{"compound": "ScTiN2", "space_group": "P4/mmm", "method": "rSCAN", "density of states within about 0.2 eV of the Fermi level [states/eV per atom]": 0.279, "mean Fermi velocity [10⁵ m/s]": 6.748}
{"compound": "PtRu₂Nb", "space_group": "Fm3̄m, no. 225", "method": "DFT-PBEsol", "density of states within about 0.2 eV of the Fermi level [states/eV per atom]": 1.325, "mean Fermi velocity [10⁵ m/s]": 3.226}
{"compound": "Al₂RhIr", "space_group": "P4/mmm, no. 123", "method": "DFT-PBEsol", "density of states within about 0.2 eV of the Fermi level [states/eV per atom]": 0.297, "mean Fermi velocity [10⁵ m/s]": 4.528, "Drude plasma energy (mean over directions) [eV]": 4.625, "Drude plasma energy (in the basal plane) [eV]": 4.623, "Drude plasma energy (along c) [eV]": 4.627, "resistivity times mean free path, ρλ (mean over directions) [10⁻¹⁶ Ω m²]": 17.59}
{"compound": "SnGaCuAg₅", "space_group": "Pmm2, no. 25", "system": "external pressure of 5 GPa", "method": "DFT-PBE", "density of states within about 0.2 eV of the Fermi level [states/eV per atom]": 0.268}
{"compound": "hcp Cu", "space_group": "P6₃/mmc, no. 194", "system": "external pressure of 4.5 GPa", "method": "DFT (r2SCAN)", "density of states within about 0.2 eV of the Fermi level [states/eV per atom]": 0.304, "mean Fermi velocity [10⁵ m/s]": 10.13}
{"compound": "ordered Zr₀.₇₅Ti₀.₂₅N", "space_group": "Pmmm, no. 47", "method": "DFT-PBE", "density of states within about 0.2 eV of the Fermi level [states/eV per atom]": 0.381}
{"compound": "Pb2FeHgO4", "space_group": "P4/mmm", "method": "PBEsol+U", "density of states within about 0.2 eV of the Fermi level [states/eV per atom]": 0.066, "spin polarisation near the Fermi level [%]": 94.44, "largest spin moment on one atom [μB]": 3.637}
{"compound": "ordered Si₀.₅Sn₀.₅", "space_group": "R3̄m, no. 166", "method": "LAK", "density of states within about 0.2 eV of the Fermi level [states/eV per atom]": 0.152, "mean Fermi velocity [10⁵ m/s]": 4.380}
{"compound": "CuF", "space_group": "F4̄3m, no. 216", "method": "AM05", "density of states within about 0.2 eV of the Fermi level [states/eV per atom]": 1.339, "mean Fermi velocity [10⁵ m/s]": 0.906}
{"compound": "AlTa", "space_group": "P4/mmm, no. 123", "method": "WC", "density of states within about 0.2 eV of the Fermi level [states/eV per atom]": 0.383, "mean Fermi velocity [10⁵ m/s]": 6.039, "energy relative to the CuPt type structure [meV/atom]": -168.0}
{"compound": "AlAg₂BC₂", "space_group": "P6̄m2, no. 187", "system": "lattice fixed to that of Na₂AlBC₂", "method": "DFT-PBEsol", "density of states within about 0.2 eV of the Fermi level [states/eV per atom]": 0.255}
{"compound": "ordered Hf₀.₂₅Ti₀.₇₅N", "space_group": "Cmmm, no. 65", "system": "biaxially strained by +1% in the (001) plane", "method": "DFT-PBE", "density of states within about 0.2 eV of the Fermi level [states/eV per atom]": 0.435}
{"compound": "Ni₄PtCoFe₂", "space_group": "Pmm2, no. 25", "method": "DFT-PBEsol", "density of states within about 0.2 eV of the Fermi level [states/eV per atom]": 0.691, "spin polarisation near the Fermi level [%]": -52.13, "largest spin moment on one atom [μB]": 2.876}
{"compound": "SnPbHg₂S₄", "space_group": "Cmmm, no. 65", "method": "DFT-PBE", "density of states within about 0.2 eV of the Fermi level [states/eV per atom]": 0.251}
{"compound": "TiTaSi₂", "space_group": "R3̄m, no. 166", "system": "biaxially strained by -2% in the (0001) plane", "method": "RPBE", "density of states within about 0.2 eV of the Fermi level [states/eV per atom]": 0.569, "mean Fermi velocity [10⁵ m/s]": 4.225}
{"compound": "Hg₂AsF", "space_group": "P6̄m2, no. 187", "system": "biaxially strained by +1.5% in the (0001) plane", "method": "DFT-PBE", "density of states within about 0.2 eV of the Fermi level [states/eV per atom]": 0.294, "mean Fermi velocity [10⁵ m/s]": 5.702, "mean in-plane stress, positive in tension [GPa]": 1.324}